Compound; Symmetry; Case; Method; Remark; Result
La2YO3 (lanthanum yttrium oxide); P-3m1, No. 164; +2.4% biaxial strain in the (0001) plane; LDA; -; "DOS within ~0.2 eV of E_F 0.417 states/eV per atom; energy relative to the unstrained structure 10.34 meV atom⁻¹; ⟨σ_∥⟩ (tension positive) 4.810 GPa"
ScAgCr2O8 (scandium silver chromium oxide); I-4m2, No. 119; at 7.5 GPa; PBEsol; -; calculated band-gap energy 0.36 eV
InAl2B2N5; Imm2, No. 44; +3% uniaxial strain along [001], other dimensions held; r2SCAN; without LO-TO splitting; ω_max(Γ) 918 1/cm
Hg3MgZn3Se7 (mercury magnesium zinc selenide); P1, No. 1; -; PBEsol; -; average electron effective mass 0.04 m₀
LaCo2SiAs; I4mm, No. 107; -; r2SCAN; -; total magnetic moment per atom 0.34 μB/atom
CdTa3B8 (cadmium tantalum boride); P6/mmm, No. 191; -; HISS+SOC; doubtful: the cell isn't fully relaxed; calculated band-gap energy 0.00 eV
Na2WO2F4; C2/m, No. 12; -; HSE06; -; lowest zone-center optical phonon frequency (negative if imaginary) -112.9 1/cm
L10 VIr; P4/mmm, No. 123; +5.4% shear strain between [110] and [001]; MACE-MPA-0 (machine-learned potential); -; lowest zone-center optical phonon frequency (negative if imaginary) 100.5 1/cm